Simulation summary

Within PBEsol, Au₂Mg₃ (R-3m) (with the lattice vectors of Au₂Ag₃) is found to have a lowest zone-center optical phonon frequency (negative if imaginary) of 30.21 1/cm.